We ran r2SCAN+rVV10 on an N atom (in C4H12NSi; bonded to 2 C and Si, and to Hf of the surface) of the adsorbed product of the step O-H* + SiH2(NEt2)2 → O-SiH2(NEt2)* + HNEt2 on hydroxylated (-111) surface of monoclinic HfO2 with 2.3 terminal and 2.3 bridging OH groups per nm² (θ = 0.76 nm⁻²) (remark: the product may have lower forms) and found that its shortest bond length N-C is 1.50 Å, its longest bond length N-C is 1.51 Å, its bond length N-Si is 1.80 Å, its bond length N-Hf (to the surface) is 2.62 Å and its height above the adsorbate-free surface's top heavy atom is 0.9 Å. When an N atom (bonded to 2 C, and to Ti of the surface; one of 2 alike) of intact adsorbed Sn(NMe2)4 on bare (001) surface of C54-TiSi2 (θ = 0.64 nm⁻²) is calculated with r2SCAN+rVV10 (remark: the thin slab distorts; the surface is metastable, as it has a lower form; partly dissociated, with a bond stretched by over 18%; at best metastable, as a reacted form is lower), the shortest bond length N-C is 1.46 Å, the longest bond length N-C is 1.47 Å, the bond length N-Ti (to the surface) is 2.06 Å and the height above the adsorbate-free surface's top heavy atom is 2.2 Å. When an N atom (bonded to 2 C and Hf, and to Si of the surface) of intact adsorbed Hf(NEtMe)4 on F-covered α-cristobalite SiO2(101) (F coverage = 4.9 nm⁻²) (θ = 0.61 nm⁻²) is calculated with r2SCAN+rVV10, the shortest bond length N-C is 1.48 Å, the longest bond length N-C is 1.49 Å, the bond length N-Hf is 2.30 Å, the bond length N-Si (to the surface) is 1.87 Å and the height above the adsorbate-free surface's top heavy atom is 0.6 Å. We ran r2SCAN+rVV10 on an N atom (in C4H12N2Ti; bonded to 2 C and Ti) of the adsorbed product of the step Ti(NMe2)3* → Ti(NMe2)2* + NMe2* (earlier: Ti(NMe2)4 dissociates at its bond to NMe2) on bare Mo(110) slab (θ = 0.89 nm⁻²) (remark: the product may have lower forms) and found that its shortest bond length N-C is 1.44 Å, its longest bond length N-C is 1.45 Å, its bond length N-Ti is 1.92 Å and its height above the adsorbate-free surface's top heavy atom is 3.6 Å.